DFT results

Ti2TaMo6 (C2/m, #12), neutral titanium vacancy (V_Ti), 27-site supercell, all Δμ = 0 relative to the elemental phases; r2SCAN; defect formation energy: 3.24 eV
Ta2Ge (I4/mcm, #140), neutral nitrogen interstitial (N_i), Ta-rich environment, 24 atoms per supercell; HSE06 (remark: doubtful: it includes the strain energy of another functional's geometry); defect formation energy: -0.23 eV
Ta2Fe3Sn (P63/mmc), neutral Ta vacancy, 36-atom cell, from the pure elements; LDA (remark: doubtful: it includes the strain energy of another functional's geometry); defect formation energy: 2.98 eV
MgCu3Zn9 (P-1, #2), neutral zinc vacancy (V_Zn) (14-fold site), 26-site supercell, all Δμ = 0 relative to the elemental phases; vdW-DF-C09 (remark: doubtful: it includes the strain energy of another functional's geometry); defect formation energy: 1.15 eV
Zn3Ga3Al (R-3, #148), neutral aluminum vacancy (V_Al), 28-site supercell, all Δμ = 0 relative to the elemental phases; SevenNet-0 (machine-learned potential); defect formation energy: 0.10 eV
MoRh2Al (P4/mmm, #123), neutral molybdenum vacancy (V_Mo), 32-site supercell, all Δμ = 0 relative to the elemental phases; PBEsol; defect formation energy: 3.29 eV
ScPt7 (Fm-3m, #225), neutral platinum vacancy (V_Pt) (next to 10 Pt and 2 Sc), Pt-rich environment, 32 atoms per supercell; r2SCAN; defect formation energy: 1.21 eV
ordered Sc0.125Ga0.125Al0.75N (Pm, #6), neutral aluminum vacancy (V_Al) (site 5 of 6), 32-site supercell, all Δμ = 0 relative to the elemental phases; TPSS (remark: doubtful: it includes the strain energy of another functional's geometry); defect formation energy: 8.97 eV
Ta2Mo3S10, neutral sulfur on the molybdenum site (S_Mo) (site 3 of 3) in a sheet, 30-site supercell, all Δμ = 0 relative to the elemental phases; HSE06 (remark: doubtful: it includes the strain energy of another functional's geometry); defect formation energy: 5.65 eV
TaP (I41md, #109), neutral carbon interstitial (C_i), Ta-rich environment, 36 atoms per supercell; PET-MAD-S 1.6 (machine-learned potential); defect formation energy: 3.19 eV
RbLaS2 (R-3m, #166), neutral rubidium vacancy (V_Rb), 28-site supercell, all Δμ = 0 relative to the elemental phases; PET-OMat-S (machine-learned potential); defect formation energy: 2.89 eV
La3ScO (Pm-3m, #221), neutral hydrogen interstitial (H_i), 35-site supercell, all Δμ = 0 relative to the elemental phases; PET-OMat-S (machine-learned potential); defect formation energy: -0.69 eV
Zn7S6Te (R3m, #160), neutral sulfur vacancy (V_S) (site 4 of 6), 42-site supercell, all Δμ = 0 relative to the elemental phases; SevenNet-l3i5 (machine-learned potential); defect formation energy: 3.91 eV
Cd8S2Se5Te (Cm), neutral Se vacancy (site 5 of 5), 32-atom cell, from the pure elements; PBEsol; defect formation energy: 2.52 eV
Y2ScZr3N6 (C2/m), neutral Zr-on-Y antisite, 36-atom cell, from the pure elements; HSE06 (remark: doubtful: it includes the strain energy of another functional's geometry); defect formation energy: 0.14 eV
ordered Cs0.5Rb1.5CdSn (Pm, #6), neutral tin vacancy (V_Sn) (8-fold site), 32-site supercell, all Δμ = 0 relative to the elemental phases; r2SCAN+D3(BJ)-ATM (remark: doubtful); defect formation energy: 1.93 eV
PbCdSnS3 (P3m1, #156), neutral cadmium on the lead site (Cd_Pb), 24-site supercell, all Δμ = 0 relative to the elemental phases; SOGGA; defect formation energy: 0.13 eV
YTe2 (P4/nmm, #129), neutral tellurium vacancy (V_Te) (5-fold site), Y-rich environment, 24 atoms per supercell; PET-OMAD-S (machine-learned potential); defect formation energy: 0.98 eV
Y4PtSe2S (P2/m), neutral S vacancy, 32-atom cell, from the pure elements; r2SCAN; defect formation energy: 5.01 eV
BiSb2GaSe6, neutral antimony vacancy (V_Sb) (5-fold site) in a sheet, 20-site supercell, all Δμ = 0 relative to the elemental phases; GAM (remark: doubtful: it includes the strain energy of another functional's geometry); defect formation energy: 0.08 eV
Co3Si2 (P-6m2), neutral Si vacancy (8-fold site), 30-atom cell, Co-rich; PBEsol; defect formation energy: 3.15 eV
AgGeAsO5 (C2/c, #15), neutral arsenic vacancy (V_As), 32-site supercell, all Δμ = 0 relative to the elemental phases; MACE-MPA-0 (machine-learned potential); defect formation energy: 7.00 eV
Ti2Al2Hf2C5 (R-3m, #166), neutral titanium vacancy (V_Ti), 33-site supercell, all Δμ = 0 relative to the elemental phases; vdW-DF (remark: doubtful: it includes the strain energy of another functional's geometry); defect formation energy: 4.51 eV
Ir2RhGa4 (I4/mmm), neutral Ga-on-Rh antisite, 28-atom cell, from the pure elements; r2SCAN+SOC (remark: doubtful: it includes the strain energy of another functional's geometry); defect formation energy: 2.56 eV
TiV2MoN4 (P3m1, #156), neutral titanium on the vanadium site (Ti_V) (site 2 of 2), 32-site supercell, all Δμ = 0 relative to the elemental phases; r2SCAN; defect formation energy: -0.83 eV
Bi2OS2 (Cmc21, #36), neutral sulfur vacancy (V_S) (3-fold site), 30-site supercell, all Δμ = 0 relative to the elemental phases; optB88-vdW (remark: doubtful: it includes the strain energy of another functional's geometry); defect formation energy: 1.89 eV
CdHg5Te6 (P3m1), neutral Te vacancy (site 4 of 6), 36-atom cell, from the pure elements; SevenNet-l3i5 (machine-learned potential); defect formation energy: 1.23 eV
ZrSnSe2S2 (P-4, #81), neutral tin vacancy (V_Sn) (next to 4 S), 24-site supercell, all Δμ = 0 relative to the elemental phases; LDA (remark: doubtful: it includes the strain energy of another functional's geometry); defect formation energy: 2.60 eV
Pb5Sn2Se7 (Immm, #71), neutral selenium vacancy (V_Se) (site 3 of 4), 28-site supercell, all Δμ = 0 relative to the elemental phases; PBEsol; defect formation energy: 2.21 eV
BaH2O7Br2 (C2/c, #15), neutral oxygen interstitial (O_i), 24-site supercell, all Δμ = 0 relative to the elemental phases; SevenNet-0 (machine-learned potential) (remark: doubtful); defect formation energy: 1.05 eV
Ag2Cu2Al3 (R3m, #160), neutral silver vacancy (V_Ag) (next to 9 Ag and 3 Cu), 28-site supercell, all Δμ = 0 relative to the elemental phases; r2SCAN+SOC (remark: doubtful: it includes the strain energy of another functional's geometry); defect formation energy: 0.87 eV
ordered GaTe0.5S0.5 (Cm, #8), neutral gallium on the sulfur site (Ga_S) (site 3 of 3), 36-site supercell, all Δμ = 0 relative to the elemental phases; rVV10; defect formation energy: 2.48 eV